Simulation summary

| formula | symmetry | case | theory | result |
|---|---|---|---|---|
| elemental ruthenium (Ru) | - | (0001) surface slab, about 11 Å thick, with Mo for the outermost Ru | BLYP | electronic density of states near the Fermi level (within about 0.2 eV) 1.240 states/eV per atom |
| CoAl$_2$ | P$\bar{3}$m1 | (11$\bar{2}$0)-oriented surface, 4.1 Å film | GGA-PBEsol | electronic density of states near the Fermi level (within about 0.2 eV) 0.905 states/eV per atom; electron spin polarization in an energy window around E$_F$ -47.50 %; maximum atom-resolved spin moment 1.400 μB |
| HfSTe | P3m1 | 2D sheet, 1 layer | DFT-LDA | electronic density of states near the Fermi level (within about 0.2 eV) 0.212 states/eV per atom |
| CoNiGeSi | Pmn21 | (010) surface, 10.7 Å film | GGA-PBE | electronic density of states near the Fermi level (within about 0.2 eV) 0.800 states/eV per atom |
| CuAuSn | I4/mmm | (001)-oriented surface, 19.4 Å film | WC | electronic density of states near the Fermi level (within about 0.2 eV) 0.443 states/eV per atom |
| δ-AuSn | P63/mmc | (11-20) surface, 8.7 Å film | GGA-PBEsol | electronic density of states near the Fermi level (within about 0.2 eV) 0.426 states/eV per atom |
| WPt$_3$ | I4/mmm | (100)-oriented surface, 3.9 Å film | GGA-PBE | electronic density of states near the Fermi level (within about 0.2 eV) 0.901 states/eV per atom |
| La$_3$Mg | - | (111) surface slab, about 12 Å thick | GGA-PBEsol | electronic density of states near the Fermi level (within about 0.2 eV) 1.450 states/eV per atom |